Relaxed structures from a DFT study of the reaction O-WF5* + iPrOH → O-WF4(OiPr)* + HF (co-reactant's ligand exchange; following O-H* + WF6 → O-WF5* + HF; the grafted W is bonded to one O of the surface) on α-cristobalite SiO2(101) with 4.9 single silanols per nm²

They can include metastable forms, forms that only their symmetry keeps from distorting, and reference structures, such as a clean host or a free molecule. Many lattices were held, and may come from another functional. Learned potentials proposed many of the starting structures, and made any amorphous part.

A slab (3 C, 5 F, 23 H, 65 O, 32 Si and 1 W atoms), relaxed in r2SCAN+rVV10 with the first 40 atoms held:
129
Lattice="12.8567 0 0 -2.0524 12.6918 0 0 0 25" pbc="T T F"
H 7.08 2.814 6
H 3.353 5.987 6
H -0.375 9.16 6
H 8.755 12.333 6
H 1.73 0.184 6.474
H 10.859 3.357 6.474
H 7.132 6.53 6.474
H 3.405 9.703 6.474
O 5.86 1.102 7.332
O 2.133 4.275 7.332
O 11.262 7.448 7.332
O 7.535 10.621 7.332
Si 6.589 2.542 7.355
Si 2.862 5.715 7.355
Si -0.866 8.888 7.355
Si 8.264 12.061 7.355
Si 2.254 0.294 7.843
O 9.266 0.518 7.774
Si 11.383 3.467 7.843
O 5.539 3.691 7.774
Si 7.656 6.64 7.843
O 1.812 6.864 7.774
Si 3.929 9.813 7.843
O 10.942 10.037 7.774
O 0 2.816 7.898
O 9.129 5.989 7.898
O 5.402 9.162 7.898
O 1.675 12.335 7.898
Si 5.232 0.017 8.345
O 2.383 1.84 8.29
Si 1.505 3.19 8.345
O 11.512 5.013 8.29
Si 10.634 6.363 8.345
O 7.785 8.186 8.29
Si 6.907 9.536 8.345
O 4.058 11.358 8.29
O 7.806 2.577 8.414
O 4.078 5.75 8.414
O 0.351 8.923 8.414
O 9.48 12.096 8.414
Si 9.109 1.721 8.849
Si 10.775 11.238 8.843
O 10.41 2.677 8.866
Si 5.377 4.892 8.856
O 6.681 5.847 8.866
Si 1.648 8.065 8.854
O 2.955 9.017 8.867
O -0.773 12.188 8.868
O 5.256 0.641 9.834
O 1.556 3.828 9.825
O 10.665 7.01 9.821
O 6.929 10.152 9.841
O 10.51 10.653 10.319
O 8.948 1.142 10.352
O 5.188 4.321 10.356
O 1.435 7.495 10.351
O 0.173 2.1 11.224
O 9.258 5.3 11.219
Si 4.634 0.356 11.295
Si 0.922 3.536 11.275
Si 10.028 6.723 11.271
O 5.563 8.459 11.304
Si 6.342 9.876 11.318
O 1.858 11.606 11.28
O -0.129 4.708 11.632
O 8.992 7.902 11.648
O 3.602 1.535 11.677
O 5.318 11.076 11.696
O -0.272 10.147 11.84
Si -1.737 10.809 11.807
Si 9.488 1.356 11.863
Si 5.698 4.488 11.887
Si 1.95 7.646 11.879
O 3.427 7.008 12.028
O 10.951 0.723 12.099
O 7.181 3.876 12.067
O -1.582 12.362 12.224
O 9.585 2.912 12.265
O 5.794 6.04 12.327
O 2.077 9.191 12.34
Si 1.208 10.558 12.344
O 5.841 0.408 12.382
Si 12.511 1.054 12.353
O 2.082 3.554 12.401
Si 8.715 4.273 12.356
O 11.205 6.73 12.377
Si 4.949 7.417 12.384
O 7.531 9.914 12.411
Si 5.126 12.285 12.736
O 8.456 0.564 12.834
Si 3.394 2.691 12.798
O 4.683 3.667 12.841
Si -0.352 5.851 12.76
O 0.936 6.826 12.839
Si 8.853 9.049 12.786
O 10.128 10.038 12.822
O -0.126 1.706 13.831
O 8.862 4.959 13.823
O 5.13 8.166 13.811
O 1.135 11.261 13.789
H 0.78 1.66 14.175
O 3.036 2.054 14.245
H 9.761 5.037 14.172
O -0.717 5.158 14.187
O 4.909 11.665 14.241
O 8.738 8.413 14.271
H -0.34 4.289 14.365
H 8.291 7.564 14.353
H 1.698 10.98 14.526
H 8.297 12.309 14.537
H 3.626 1.395 14.638
H 4.604 7.952 14.584
H 9.488 11.124 15.084
H 7.121 10.265 15.286
C 8.666 11.765 15.411
F 4.923 0.118 15.571
F 2.91 10.536 15.714
C 7.585 10.914 16.031
W 4.374 11.73 16.004
F 7.041 0.835 16.137
H 9.072 12.478 16.138
F 5.045 10.007 16.343
H 8.814 0.069 16.352
O 6.498 11.836 16.472
H 8.784 9.392 16.9
C 8.038 10.118 17.228
H 7.202 9.582 17.678
F 4.02 11.874 17.815
H 8.49 10.771 17.98

A slab (3 C, 5 F, 23 H, 65 O, 32 Si and 1 W atoms), relaxed in r2SCAN+rVV10 with the first 40 atoms held:
129
Lattice="12.8567 0 0 -2.0524 12.6918 0 0 0 25" pbc="T T F"
H 7.08 2.814 6
H 3.353 5.987 6
H -0.375 9.16 6
H 8.755 12.333 6
H 1.73 0.184 6.474
H 10.859 3.357 6.474
H 7.132 6.53 6.474
H 3.405 9.703 6.474
O 5.86 1.102 7.332
O 2.133 4.275 7.332
O 11.262 7.448 7.332
O 7.535 10.621 7.332
Si 6.589 2.542 7.355
Si 2.862 5.715 7.355
Si -0.866 8.888 7.355
Si 8.264 12.061 7.355
Si 2.254 0.294 7.843
O 9.266 0.518 7.774
Si 11.383 3.467 7.843
O 5.539 3.691 7.774
Si 7.656 6.64 7.843
O 1.812 6.864 7.774
Si 3.929 9.813 7.843
O 10.942 10.037 7.774
O 0 2.816 7.898
O 9.129 5.989 7.898
O 5.402 9.162 7.898
O 1.675 12.335 7.898
Si 5.232 0.017 8.345
O 2.383 1.84 8.29
Si 1.505 3.19 8.345
O 11.512 5.013 8.29
Si 10.634 6.363 8.345
O 7.785 8.186 8.29
Si 6.907 9.536 8.345
O 4.058 11.358 8.29
O 7.806 2.577 8.414
O 4.078 5.75 8.414
O 0.351 8.923 8.414
O 9.48 12.096 8.414
Si 9.109 1.722 8.849
Si 1.648 8.065 8.849
Si 10.779 11.238 8.849
O 10.409 2.677 8.867
Si 5.374 4.892 8.852
O 6.681 5.843 8.867
O 2.955 9.018 8.866
O -0.773 12.192 8.866
O 5.264 0.648 9.83
O 1.544 3.841 9.819
O 10.668 6.975 9.838
O 6.938 10.148 9.841
O 5.145 4.317 10.344
O 1.428 7.49 10.338
O 10.563 10.662 10.339
O 8.939 1.148 10.352
O 0.152 2.132 11.222
O 1.814 11.634 11.249
Si 4.623 0.368 11.281
Si 0.907 3.565 11.271
O 9.231 5.34 11.31
Si 10.059 6.733 11.312
O 5.574 8.454 11.308
Si 6.35 9.871 11.318
O -0.131 4.74 11.638
O 3.599 1.552 11.657
O 9.056 7.947 11.664
O 5.307 11.065 11.673
Si -1.732 10.847 11.846
Si 9.467 1.356 11.868
Si 5.687 4.463 11.862
Si 1.979 7.652 11.851
O 7.16 3.813 11.972
O 3.449 6.995 11.961
O -0.268 10.182 11.97
O 10.935 0.728 12.091
O -1.578 12.41 12.233
O 9.559 2.909 12.289
O 5.81 6.01 12.318
O 2.119 9.207 12.279
Si 1.255 10.57 12.343
O 5.818 0.39 12.381
Si 12.487 1.088 12.35
O 2.082 3.575 12.38
Si 8.665 4.256 12.365
O 11.234 6.724 12.418
Si 4.964 7.389 12.365
O 7.529 9.924 12.417
Si 5.107 12.265 12.717
O 8.428 0.556 12.825
Si 3.38 2.704 12.777
O 4.682 3.662 12.845
Si -0.297 5.87 12.797
O 0.966 6.879 12.836
Si 8.858 9.075 12.81
O 10.103 10.11 12.851
O -0.194 1.757 13.827
O 8.766 4.946 13.834
O 5.079 8.121 13.806
O 1.379 11.281 13.796
H 0.713 1.811 14.163
O 3.004 2.05 14.217
O 4.903 11.628 14.219
H 12.142 4.275 14.295
O -0.418 5.19 14.258
H 8.716 7.456 14.341
O 8.686 8.417 14.276
H 1.825 10.817 14.516
H 3.561 1.342 14.559
H 8.666 4.347 14.584
H 4.956 7.626 14.619
H 7.879 11.376 14.642
H 10.589 0.328 14.84
C 8.403 12.05 15.323
F 8.575 2.503 15.434
H 9.391 11.628 15.524
F 5.758 0.659 15.734
H 8.422 1.612 15.694
F 3.122 10.677 15.888
W 4.653 11.769 16.041
O 6.279 12.616 16.311
F 5.534 10.193 16.477
C 7.653 12.196 16.625
H 10.404 1.49 17.097
H 7.53 11.222 17.11
C 10.3 0.514 17.577
F 4.15 12.014 17.82
H 11.295 0.174 17.875
H 9.687 0.617 18.474

A slab (3 C, 5 F, 23 H, 65 O, 32 Si and 1 W atoms), relaxed in r2SCAN+rVV10 with the first 40 atoms held:
129
Lattice="12.8567 0 0 -2.0524 12.6918 0 0 0 25" pbc="T T F"
H 7.08 2.814 6
H 3.353 5.987 6
H -0.375 9.16 6
H 8.755 12.333 6
H 1.73 0.184 6.474
H 10.859 3.357 6.474
H 7.132 6.53 6.474
H 3.405 9.703 6.474
O 5.86 1.102 7.332
O 2.133 4.275 7.332
O 11.262 7.448 7.332
O 7.535 10.621 7.332
Si 6.589 2.542 7.355
Si 2.862 5.715 7.355
Si -0.866 8.888 7.355
Si 8.264 12.061 7.355
Si 2.254 0.294 7.843
O 9.266 0.518 7.774
Si 11.383 3.467 7.843
O 5.539 3.691 7.774
Si 7.656 6.64 7.843
O 1.812 6.864 7.774
Si 3.929 9.813 7.843
O 10.942 10.037 7.774
O 0 2.816 7.898
O 9.129 5.989 7.898
O 5.402 9.162 7.898
O 1.675 12.335 7.898
Si 5.232 0.017 8.345
O 2.383 1.84 8.29
Si 1.505 3.19 8.345
O 11.512 5.013 8.29
Si 10.634 6.363 8.345
O 7.785 8.186 8.29
Si 6.907 9.536 8.345
O 4.058 11.358 8.29
O 7.806 2.577 8.414
O 4.078 5.75 8.414
O 0.351 8.923 8.414
O 9.48 12.096 8.414
Si 9.11 1.721 8.847
Si 10.779 11.24 8.844
O 10.408 2.679 8.866
Si 5.376 4.891 8.851
O 6.681 5.845 8.868
Si 1.647 8.064 8.854
O 2.954 9.017 8.868
O -0.772 12.192 8.865
O 5.27 0.637 9.838
O 1.563 3.844 9.816
O 10.636 7.007 9.828
O 6.932 10.143 9.844
O 8.947 1.136 10.346
O 5.178 4.288 10.338
O 1.412 7.491 10.345
O 10.557 10.663 10.329
O 0.156 2.127 11.191
Si 4.636 0.362 11.293
Si 0.912 3.557 11.257
O 9.225 5.354 11.28
Si 10.018 6.772 11.299
O 5.509 8.481 11.3
Si 6.328 9.873 11.318
O 1.833 11.624 11.272
O -0.134 4.73 11.61
O 3.61 1.549 11.661
O 9.019 7.965 11.706
O 5.31 11.094 11.669
Si -1.731 10.853 11.831
Si 9.491 1.359 11.855
Si 5.69 4.475 11.861
Si 1.956 7.629 11.865
O -0.273 10.174 11.944
O 3.43 6.989 11.963
O 10.954 0.731 12.087
O 7.167 3.841 12.056
O 9.593 2.925 12.229
O -1.553 12.416 12.211
Si 12.508 1.089 12.335
Si 8.694 4.26 12.344
O 5.822 6.033 12.254
O 2.084 9.181 12.312
Si 1.242 10.559 12.345
O 5.824 0.395 12.405
O 2.074 3.568 12.384
O 11.215 6.749 12.384
Si 4.942 7.392 12.368
O 7.488 9.911 12.435
Si 5.132 12.29 12.72
O 8.44 0.591 12.823
Si 3.383 2.705 12.775
O 4.67 3.684 12.838
Si -0.35 5.857 12.756
O 0.945 6.824 12.841
O 10.099 10.136 12.832
Si 8.845 9.116 12.853
O -0.136 1.782 13.796
O 1.36 11.281 13.796
O 8.792 4.87 13.863
O 5.04 7.989 13.862
H 0.76 1.722 14.161
O 3.021 2.045 14.217
O -0.716 5.136 14.169
H 9.685 5.076 14.18
O 4.958 11.637 14.23
H -0.399 4.234 14.296
O 8.795 8.545 14.347
H 5.696 7.529 14.428
H 3.525 1.277 14.512
H 1.631 10.735 14.542
H 7.507 5.952 14.676
H 8.095 7.938 14.665
O 7.029 6.667 15.143
F 3.214 10.091 15.571
F 3.257 12.653 15.934
W 4.556 11.317 15.985
H 6.692 4.17 16.141
H 5.152 5.052 16.101
F 5.762 9.934 16.138
C 6.876 6.281 16.535
C 6.115 4.973 16.611
F 5.813 12.538 16.559
H 8.843 5.426 16.77
H 6.28 7.091 16.968
H 8.764 7.172 17.091
C 8.234 6.224 17.206
H 5.934 4.693 17.652
F 4.103 11.087 17.771
H 8.123 6.016 18.273

A slab (3 C, 5 F, 23 H, 65 O, 32 Si and 1 W atoms), relaxed in r2SCAN+rVV10 with the first 40 atoms held:
129
Lattice="12.8567 0 0 -2.0524 12.6918 0 0 0 25" pbc="T T F"
H 7.08 2.814 6
H 3.353 5.987 6
H -0.375 9.16 6
H 8.755 12.333 6
H 1.73 0.184 6.474
H 10.859 3.357 6.474
H 7.132 6.53 6.474
H 3.405 9.703 6.474
O 5.86 1.102 7.332
O 2.133 4.275 7.332
O 11.262 7.448 7.332
O 7.535 10.621 7.332
Si 6.589 2.542 7.355
Si 2.862 5.715 7.355
Si -0.866 8.888 7.355
Si 8.264 12.061 7.355
Si 2.254 0.294 7.843
O 9.266 0.518 7.774
Si 11.383 3.467 7.843
O 5.539 3.691 7.774
Si 7.656 6.64 7.843
O 1.812 6.864 7.774
Si 3.929 9.813 7.843
O 10.942 10.037 7.774
O 0 2.816 7.898
O 9.129 5.989 7.898
O 5.402 9.162 7.898
O 1.675 12.335 7.898
Si 5.232 0.017 8.345
O 2.383 1.84 8.29
Si 1.505 3.19 8.345
O 11.512 5.013 8.29
Si 10.634 6.363 8.345
O 7.785 8.186 8.29
Si 6.907 9.536 8.345
O 4.058 11.358 8.29
O 7.806 2.577 8.414
O 4.078 5.75 8.414
O 0.351 8.923 8.414
O 9.48 12.096 8.414
Si 9.108 1.721 8.845
Si 5.376 4.889 8.849
Si 10.781 11.238 8.844
O 10.408 2.676 8.866
O 6.676 5.85 8.869
Si 1.648 8.066 8.85
O 2.957 9.018 8.868
O -0.772 12.192 8.865
O 5.285 0.657 9.826
O 1.54 3.847 9.818
O 10.634 7.008 9.826
O 6.921 10.133 9.853
O 8.936 1.115 10.334
O 5.175 4.273 10.329
O 1.434 7.506 10.349
O 10.579 10.643 10.325
Si 4.66 0.382 11.281
O 0.188 2.16 11.27
Si 0.934 3.593 11.292
O 9.233 5.366 11.304
Si 10.044 6.768 11.312
O 1.886 11.631 11.26
O 5.569 8.502 11.425
Si 6.382 9.899 11.352
O 3.614 1.544 11.656
O -0.092 4.774 11.668
O 9.046 7.97 11.725
O 5.345 11.097 11.73
Si 9.533 1.354 11.822
Si 5.74 4.422 11.837
Si -1.683 10.853 11.816
O 3.469 6.99 11.945
Si 1.996 7.65 11.858
O -0.219 10.173 11.928
O 10.98 0.677 12.003
O 7.218 3.796 11.978
O 9.663 2.917 12.165
O 5.858 5.986 12.237
O -1.504 12.418 12.164
Si 12.515 1.065 12.345
O 2.157 9.202 12.308
Si 1.29 10.569 12.329
O 5.859 0.435 12.38
O 2.142 3.615 12.369
Si 8.739 4.231 12.353
O 11.256 6.773 12.374
Si 4.982 7.331 12.368
O 7.56 9.954 12.444
Si 5.163 12.343 12.722
O 8.485 0.617 12.826
Si 3.412 2.708 12.772
O 4.733 3.643 12.836
Si -0.301 5.916 12.808
O 10.165 10.14 12.84
O 1 6.88 12.859
Si 8.908 9.128 12.864
O 1.416 11.311 13.775
O -0.259 1.641 13.853
O 8.935 4.712 13.878
O 5.117 7.697 13.956
H 0.61 1.862 14.211
O 3.052 2.038 14.208
O -0.49 5.293 14.285
H 8.303 5.354 14.278
H 5.077 8.593 14.301
O 4.949 11.745 14.26
H 3.403 1.159 14.39
O 8.826 8.58 14.364
H 11.503 4.911 14.478
H 1.56 10.757 14.549
H 8.263 7.819 14.625
H 6.439 6.755 14.717
O 7.307 6.485 15.083
F 3.263 10.165 15.61
F 5.778 9.778 15.798
W 4.705 11.29 16.01
H 6.731 4.142 16.268
H 5.288 5.177 16.263
F 3.499 12.663 16.265
C 7.16 6.237 16.51
H 9.028 5.173 16.625
F 6.133 12.309 16.553
C 6.272 5.028 16.717
H 9.177 6.93 16.842
H 6.696 7.131 16.947
C 8.556 6.058 17.062
H 6.128 4.839 17.784
F 4.48 10.817 17.788
H 8.516 5.926 18.145

A slab (3 C, 5 F, 23 H, 65 O, 32 Si and 1 W atoms), relaxed in r2SCAN+rVV10 with the first 40 atoms held:
129
Lattice="12.8567 0 0 -2.0524 12.6918 0 0 0 25" pbc="T T F"
H 7.08 2.814 6
H 3.353 5.987 6
H -0.375 9.16 6
H 8.755 12.333 6
H 1.73 0.184 6.474
H 10.859 3.357 6.474
H 7.132 6.53 6.474
H 3.405 9.703 6.474
O 5.86 1.102 7.332
O 2.133 4.275 7.332
O 11.262 7.448 7.332
O 7.535 10.621 7.332
Si 6.589 2.542 7.355
Si 2.862 5.715 7.355
Si -0.866 8.888 7.355
Si 8.264 12.061 7.355
Si 2.254 0.294 7.843
O 9.266 0.518 7.774
Si 11.383 3.467 7.843
O 5.539 3.691 7.774
Si 7.656 6.64 7.843
O 1.812 6.864 7.774
Si 3.929 9.813 7.843
O 10.942 10.037 7.774
O 0 2.816 7.898
O 9.129 5.989 7.898
O 5.402 9.162 7.898
O 1.675 12.335 7.898
Si 5.232 0.017 8.345
O 2.383 1.84 8.29
Si 1.505 3.19 8.345
O 11.512 5.013 8.29
Si 10.634 6.363 8.345
O 7.785 8.186 8.29
Si 6.907 9.536 8.345
O 4.058 11.358 8.29
O 7.806 2.577 8.414
O 4.078 5.75 8.414
O 0.351 8.923 8.414
O 9.48 12.096 8.414
Si 10.775 11.235 8.843
Si 9.11 1.722 8.851
O 10.41 2.679 8.865
Si 5.378 4.892 8.855
O 6.681 5.848 8.865
Si 1.65 8.066 8.857
O 2.956 9.019 8.865
O -0.777 12.19 8.87
O 5.254 0.66 9.826
O 1.523 3.822 9.832
O 10.671 7.018 9.816
O 6.912 10.165 9.835
O 10.517 10.615 10.308
O 8.963 1.15 10.357
O 5.192 4.309 10.351
O 1.455 7.509 10.361
O 9.211 5.342 11.2
Si 9.992 6.76 11.249
O 1.777 11.652 11.212
Si 4.58 0.388 11.267
O 0.104 2.175 11.307
Si 0.884 3.595 11.291
O 5.494 8.506 11.299
Si 6.28 9.918 11.297
O 3.564 1.592 11.625
O -0.129 4.803 11.635
O 8.965 7.957 11.586
O 5.272 11.136 11.653
Si 11.065 10.805 11.814
Si 9.453 1.385 11.885
Si 5.683 4.512 11.884
Si 1.944 7.724 11.895
O -0.327 10.156 11.956
O 7.165 3.91 12.109
O 3.405 7.078 12.108
O 10.905 0.748 12.179
O -1.64 12.375 12.158
O 9.566 2.95 12.255
O 5.783 6.074 12.271
O 2.064 9.282 12.294
Si 1.176 10.635 12.34
O 5.758 0.423 12.386
Si 12.472 1.068 12.386
O 2.055 3.609 12.408
Si 8.704 4.314 12.352
O 11.144 6.776 12.383
Si 4.943 7.45 12.412
O 7.455 9.951 12.408
Si 5.063 12.322 12.718
O 8.371 0.626 12.822
Si 3.367 2.728 12.767
O 4.658 3.697 12.836
Si -0.377 5.947 12.759
O 0.89 6.941 12.846
Si 8.764 9.065 12.754
O 10.04 10.064 12.826
O 1.271 11.395 13.749
O 8.918 5.028 13.804
O -0.087 1.569 13.909
O 5.084 8.08 13.895
H 0.846 1.734 14.131
O 2.988 2.051 14.196
H 9.811 4.959 14.175
O -0.754 5.278 14.196
H 8.706 7.398 14.245
O 8.479 8.335 14.176
O 4.862 11.665 14.212
H 5.965 8.203 14.268
H 0.462 11.532 14.314
H 3.538 1.341 14.554
H -0.151 4.64 14.587
H -1.571 12.287 14.813
H -1.419 9.811 15.025
O -0.851 11.794 15.232
H 9.414 11.158 15.545
F 3.153 10.114 15.602
F 5.062 0.072 15.694
C -1.379 10.572 15.817
W 4.333 11.479 15.963
F 5.642 10.223 16.311
C 10.082 10.819 16.344
F 7.561 0.112 16.5
H 0.605 10.017 16.456
H 9.661 9.897 16.749
C -0.392 10.152 16.882
H 10.098 11.576 17.134
H -0.702 9.206 17.333
H -0.336 10.912 17.666
F 3.769 11.408 17.73

A slab (3 C, 5 F, 23 H, 65 O, 32 Si and 1 W atoms), relaxed in r2SCAN+rVV10 with the first 40 atoms held:
129
Lattice="12.8567 0 0 -2.0524 12.6918 0 0 0 25" pbc="T T F"
H 7.08 2.814 6
H 3.353 5.987 6
H -0.375 9.16 6
H 8.755 12.333 6
H 1.73 0.184 6.474
H 10.859 3.357 6.474
H 7.132 6.53 6.474
H 3.405 9.703 6.474
O 5.86 1.102 7.332
O 2.133 4.275 7.332
O 11.262 7.448 7.332
O 7.535 10.621 7.332
Si 6.589 2.542 7.355
Si 2.862 5.715 7.355
Si -0.866 8.888 7.355
Si 8.264 12.061 7.355
Si 2.254 0.294 7.843
O 9.266 0.518 7.774
Si 11.383 3.467 7.843
O 5.539 3.691 7.774
Si 7.656 6.64 7.843
O 1.812 6.864 7.774
Si 3.929 9.813 7.843
O 10.942 10.037 7.774
O 0 2.816 7.898
O 9.129 5.989 7.898
O 5.402 9.162 7.898
O 1.675 12.335 7.898
Si 5.232 0.017 8.345
O 2.383 1.84 8.29
Si 1.505 3.19 8.345
O 11.512 5.013 8.29
Si 10.634 6.363 8.345
O 7.785 8.186 8.29
Si 6.907 9.536 8.345
O 4.058 11.358 8.29
O 7.806 2.577 8.414
O 4.078 5.75 8.414
O 0.351 8.923 8.414
O 9.48 12.096 8.414
Si 9.105 1.721 8.844
Si 5.382 4.895 8.845
Si 10.775 11.236 8.848
O 10.41 2.671 8.867
O 6.681 5.854 8.865
Si 1.651 8.065 8.859
O 2.954 9.021 8.866
O -0.774 12.188 8.87
O 5.241 0.635 9.84
O 1.56 3.793 9.846
O 10.682 7.018 9.817
O 6.918 10.184 9.827
O 8.883 1.143 10.334
O 5.226 4.297 10.335
O 10.519 10.641 10.326
O 1.471 7.489 10.359
O 9.288 5.303 11.209
Si 4.61 0.382 11.303
O 0.138 2.119 11.281
Si 0.923 3.531 11.306
Si 10.042 6.735 11.265
O 5.507 8.51 11.264
Si 6.302 9.913 11.29
O 1.791 11.656 11.313
O -0.093 4.74 11.641
O 8.999 7.91 11.63
O 3.612 1.593 11.686
O 5.285 11.112 11.686
Si 9.469 1.339 11.829
Si 5.76 4.531 11.845
Si 11.084 10.797 11.833
Si 1.978 7.677 11.891
O -0.306 10.141 11.923
O 10.915 0.652 11.959
O 7.225 3.896 12.084
O 3.452 7.047 12.086
O 9.621 2.893 12.227
O 5.871 6.095 12.207
O -1.617 12.353 12.241
Si 8.773 4.264 12.346
O 2.086 9.234 12.298
O 5.812 0.433 12.398
Si 12.438 1.031 12.352
O 11.212 6.751 12.382
Si 4.989 7.44 12.376
O 7.487 9.933 12.387
Si 1.188 10.575 12.379
O 2.076 3.542 12.453
Si 5.105 12.315 12.73
O 8.43 0.592 12.827
Si 3.452 2.769 12.791
O 4.715 3.767 12.81
Si -0.332 5.885 12.763
O 0.945 6.87 12.846
Si 8.786 9.047 12.765
O 10.075 10.023 12.838
O 12.561 1.652 13.841
O 8.985 4.937 13.814
O 5.147 8.058 13.864
O 1.263 11.166 13.872
H 9.891 4.907 14.156
O -0.711 5.189 14.188
H 6.041 8.164 14.214
O 8.433 8.356 14.194
H 0.567 11.768 14.22
O 3.326 2.153 14.303
O 4.894 11.701 14.251
H 0.272 1.109 14.437
H -0.279 4.355 14.404
H 8.78 7.473 14.361
H 4.154 1.831 14.688
H 2.233 0.971 14.972
O 1.62 0.211 15.083
F 5.182 0.38 15.615
H -0.891 10.454 15.863
F 3.228 10.448 15.963
W 4.46 11.807 16.029
H 10.532 11.449 16.192
F 7.723 0.498 16.273
F 5.753 10.604 16.544
C -1.303 11.226 16.517
C -0.454 12.476 16.472
H 0.579 12.234 16.756
H 0.038 1.149 17.065
H 1.68 1.804 17.248
C 1.067 0.903 17.345
H -1.343 10.83 17.534
F 3.972 12.083 17.801
H 1.074 0.604 18.396

A slab (5 F, 15 H, 64 O, 32 Si and 1 W atoms), relaxed in r2SCAN+rVV10 with the first 40 atoms held:
117
Lattice="12.8567 0 0 -2.0524 12.6918 0 0 0 25" pbc="T T F"
H 7.08 2.814 6
H 3.353 5.987 6
H -0.375 9.16 6
H 8.755 12.333 6
H 1.73 0.184 6.474
H 10.859 3.357 6.474
H 7.132 6.53 6.474
H 3.405 9.703 6.474
O 5.86 1.102 7.332
O 2.133 4.275 7.332
O 11.262 7.448 7.332
O 7.535 10.621 7.332
Si 6.589 2.542 7.355
Si 2.862 5.715 7.355
Si -0.866 8.888 7.355
Si 8.264 12.061 7.355
Si 2.254 0.294 7.843
O 9.266 0.518 7.774
Si 11.383 3.467 7.843
O 5.539 3.691 7.774
Si 7.656 6.64 7.843
O 1.812 6.864 7.774
Si 3.929 9.813 7.843
O 10.942 10.037 7.774
O 0 2.816 7.898
O 9.129 5.989 7.898
O 5.402 9.162 7.898
O 1.675 12.335 7.898
Si 5.232 0.017 8.345
O 2.383 1.84 8.29
Si 1.505 3.19 8.345
O 11.512 5.013 8.29
Si 10.634 6.363 8.345
O 7.785 8.186 8.29
Si 6.907 9.536 8.345
O 4.058 11.358 8.29
O 7.806 2.577 8.414
O 4.078 5.75 8.414
O 0.351 8.923 8.414
O 9.48 12.096 8.414
Si 9.11 1.722 8.848
Si 10.778 11.238 8.847
O 10.41 2.678 8.866
Si 5.377 4.892 8.854
O 6.68 5.848 8.867
Si 1.647 8.064 8.851
O 2.955 9.017 8.87
O -0.771 12.189 8.867
O 5.261 0.639 9.836
O 1.56 3.837 9.82
O 10.661 7.011 9.821
O 6.916 10.147 9.844
O 8.948 1.14 10.349
O 1.419 7.485 10.341
O 10.544 10.662 10.333
O 5.183 4.313 10.35
O 0.175 2.105 11.203
O 9.245 5.326 11.234
Si 4.629 0.361 11.292
Si 0.917 3.543 11.265
Si 10.026 6.745 11.278
O 5.537 8.473 11.328
Si 6.337 9.878 11.326
O 1.839 11.616 11.274
O -0.134 4.712 11.621
O 3.598 1.54 11.668
O 9.009 7.937 11.655
O 5.31 11.079 11.707
Si -1.736 10.831 11.835
Si 9.493 1.366 11.859
Si 5.701 4.476 11.877
Si 1.948 7.622 11.864
O -0.272 10.16 11.921
O 3.423 6.977 11.987
O 10.954 0.73 12.086
O 7.182 3.863 12.052
O 9.595 2.925 12.244
O -1.57 12.388 12.237
Si 12.509 1.075 12.348
O 5.797 6.029 12.316
O 2.083 9.172 12.314
Si 1.237 10.55 12.34
O 5.828 0.405 12.39
O 2.081 3.565 12.389
Si 8.713 4.277 12.353
O 11.211 6.738 12.376
Si 4.935 7.395 12.375
O 7.519 9.915 12.418
Si 5.129 12.302 12.727
O 8.446 0.588 12.823
Si 3.388 2.699 12.785
O 4.685 3.663 12.838
Si -0.356 5.846 12.758
O 0.939 6.818 12.839
Si 8.851 9.072 12.81
O 10.114 10.078 12.84
O -0.135 1.766 13.807
O 8.831 4.938 13.832
O 5.062 8.106 13.829
O 1.331 11.264 13.792
H 0.757 1.697 14.179
O 3.026 2.056 14.231
H 9.722 5.041 14.194
O -0.712 5.142 14.18
H -0.396 4.241 14.319
O 8.749 8.425 14.284
O 4.923 11.701 14.257
H 8.221 7.628 14.391
H 1.598 10.732 14.55
H 3.607 1.382 14.606
H 4.739 7.652 14.611
F 5.149 0.228 15.665
F 3.158 10.317 15.735
W 4.431 11.659 16.018
F 7.684 0.295 16.442
F 5.642 10.347 16.452
F 3.868 11.727 17.783
